First-principles data

BiGe2InTe5 (space group P3m1) / rev-vdW-DF2 / average volume per atom: 30 A^3/atom
TaWCo6 (space group P4/mmm), -3.6% biaxial strain in the (001) plane / GGA-PBEsol / average volume per atom: 11 A^3/atom